Compound, Symmetry, Method, Volume [Å³/atom]
NiGeS, No. 31, DFT (r2SCAN), 15.1